Task: estimate the HSE06 on r2SCAN geometries result for a Zn atom (bonded to 4 O; 2.71 Å from the defect) at interstitial H (charge -1; as a hydroxyl; nearest metals Ga at 2.4 Å, In at 2.5 Å, Ga at 2.7 Å, Zn at 2.7 Å and In at 2.7 Å) in amorphous In-Ga-Zn oxide (In:Ga:Zn = 2:1:1) (remark: such values missed their lab check; a learned potential made the glass; metals trap two of the electrons, and in HSE06 such forms are almost never as stable as charge +1; includes a lasting rearrangement of the glass).
Answer: quadrupole coupling C_Q of ⁶⁷Zn -31.3 MHz

Task: estimate the HSE06 on r2SCAN geometries result for a Zn atom (bonded to 5 O; 3.06 Å from the defect) at interstitial H (charge -1; as a hydroxyl; nearest metals Zn at 2.3 Å, Zn at 2.3 Å, Zn at 2.4 Å, Zn at 2.6 Å and Zn at 2.9 Å) in amorphous Ga-Zn oxide (Ga:Zn = 1:5) (remark: such values missed their lab check; a learned potential made the glass; it may ionize in a larger cell; metals trap two of the electrons, and in HSE06 such forms are almost never as stable as charge +1; includes a lasting rearrangement of the glass; the sign means little, as η is near 1).
Answer: quadrupole coupling C_Q of ⁶⁷Zn -8.8 MHz

Task: estimate the LAK on r2SCAN geometries result for a Zn atom (bonded to 4 O; 3.62 Å from the defect) at an O vacancy with one H 3.4 Å away (charge -1; as H on metal; the missing O was bonded to 3 In and 1 Zn; the metals nearest to the vacant site are In at 1.7 Å, Zn at 2.0 Å, Zn at 2.2 Å, Zn at 2.7 Å and Zn at 3.0 Å) in amorphous In-Zn-O with In:Zn = 1:3 (remark: such values missed their lab check; a learned potential made the glass; it may ionize in a larger cell; metals trap two of the electrons, and in HSE06 such forms are almost never as stable as charge +1).
Answer: quadrupole coupling C_Q of ⁶⁷Zn 13.4 MHz

Q: What does r2SCAN give for a Zn atom (bonded to 4 O at 1.91 to 1.99 Å) in amorphous Ga-Zn-O with Ga:Zn = 1:1 (no defects, quench #7) (remark: such values missed their lab check; a learned potential made the glass)?
A: The quadrupole coupling C_Q of ⁶⁷Zn is 19.0 MHz and the field-gradient asymmetry η is 0.40.

Task: estimate the r2SCAN result for a Zn atom (with a share of the trapped electrons; neighbours O at 2.01, 2.04 and 2.14 Å; nearest metal In at 2.67 Å; 4.14 Å from the defect) at an O vacancy holding one H (charge -1; as H on metal; the missing O was bonded to 3 In; nearest metals In at 2.1 Å, In at 2.6 Å, In at 2.6 Å, Ga at 2.6 Å and Ga at 3.1 Å) in non-crystalline In–Ga–Zn oxide with [In]:[Ga]:[Zn] = 2:1:3 (remark: such values missed their lab check; a learned potential made the glass; the structure isn't a minimum in HSE06; it may ionize in a larger cell; metals trap two of the electrons, and in HSE06 such forms are almost never as stable as charge +1; the sign means little, as η is near 1).
Answer: quadrupole coupling C_Q of ⁶⁷Zn 12.2 MHz and field-gradient asymmetry η 0.88

Q: What does HSE06 on r2SCAN geometries give for a Zn atom (bonded to 5 O at 1.95 to 2.33 Å) in non-crystalline In–Ga–Zn oxide with [In]:[Ga]:[Zn] = 1:3:2 (no defects, quench #6) (remark: such values missed their lab check; a learned potential made the glass)?
A: The quadrupole coupling C_Q of ⁶⁷Zn is 21.2 MHz.

Q: What does LAK on r2SCAN geometries give for a Zn atom (bonded to 4 O; 3.08 Å from the defect) at an O vacancy holding two H (charge +2; as one H on metal and a hydroxyl; the missing O was bonded to 4 Zn; nearest metals Zn at 1.8 Å, Zn at 2.1 Å, Zn at 2.7 Å, Zn at 2.9 Å and Ga at 3.5 Å) in amorphous In-Ga-Zn oxide (In:Ga:Zn = 1:3:6) (remark: such values missed their lab check; a learned potential made the glass)?
A: The quadrupole coupling C_Q of ⁶⁷Zn is -18.6 MHz.

Task: estimate the r2SCAN result for a Zn atom (bonded to 4 O; 3.85 Å from the defect) at an O vacancy holding one H (charge -1; as H on metal; the missing O was bonded to 1 In, 1 Ga and 1 Zn; nearest metals Ga at 1.8 Å, Zn at 2.1 Å, In at 2.6 Å, Zn at 3.0 Å and Ga at 3.2 Å) in non-crystalline In–Ga–Zn oxide with [In]:[Ga]:[Zn] = 1:2:1 (remark: such values missed their lab check; a learned potential made the glass; it may ionize in a larger cell; metals trap two of the electrons, and in HSE06 such forms are almost never as stable as charge +1).
Answer: quadrupole coupling C_Q of ⁶⁷Zn 25.1 MHz and field-gradient asymmetry η 0.23

Task: estimate the LAK on r2SCAN geometries result for a Zn atom (with a share of the trapped electrons; neighbours O at 1.97, 2.00 and 2.10 Å; nearest metal In at 2.54 Å; 1.42 Å from the defect) at an O vacancy (charge 0; the missing O was bonded to 2 In, 1 Ga and 1 Zn; nearest metals Zn at 1.4 Å, In at 1.8 Å, In at 2.3 Å, Ga at 2.7 Å and Ga at 3.8 Å) in amorphous In-Ga-Zn oxide (In:Ga:Zn = 2:3:1) (remark: such values missed their lab check; a learned potential made the glass; the sign means little, as η is near 1).
Answer: quadrupole coupling C_Q of ⁶⁷Zn -18.0 MHz and field-gradient asymmetry η 0.95

Task: estimate the HSE06 on r2SCAN geometries result for a Zn atom (bonded to 4 O; 3.54 Å from the defect) at an O vacancy holding one H (charge +1; as H on metal; the missing O was bonded to 2 In and 2 Zn; nearest metals Zn at 1.9 Å, Zn at 2.0 Å, In at 2.2 Å, In at 2.4 Å and Ga at 3.3 Å) in non-crystalline In–Ga–Zn oxide with [In]:[Ga]:[Zn] = 5:1:3 (remark: such values missed their lab check; a learned potential made the glass).
Answer: quadrupole coupling C_Q of ⁶⁷Zn 18.1 MHz

Task: estimate the HSE06 on r2SCAN geometries result for a Zn atom (neighbours O at 2.00, 2.03, 2.10 and 2.13 Å; H at 1.91 Å; nearest metal In at 2.97 Å; 1.91 Å from the defect) at interstitial H (charge -1; as H on metal; nearest metals Zn at 1.9 Å, In at 2.0 Å, Zn at 2.1 Å, Zn at 2.8 Å and In at 3.3 Å) in amorphous In-Zn-O with In:Zn = 2:1 (remark: such values missed their lab check; a learned potential made the glass; usually not the lowest form at this charge; the sign means little, as η is near 1).
Answer: quadrupole coupling C_Q of ⁶⁷Zn 19.2 MHz and field-gradient asymmetry η 0.97

Task: estimate the LAK on r2SCAN geometries result for a Zn atom (bonded to 4 O; 2.59 Å from the defect) at interstitial H (charge -1; as a hydroxyl; nearest metals Ga at 2.4 Å, Zn at 2.5 Å, Zn at 2.6 Å, Zn at 2.6 Å and Ga at 2.7 Å) in amorphous Ga-Zn-O with Ga:Zn = 2:1 (remark: such values missed their lab check; a learned potential made the glass; metals trap two of the electrons; includes a lasting rearrangement of the glass).
Answer: quadrupole coupling C_Q of ⁶⁷Zn -15.8 MHz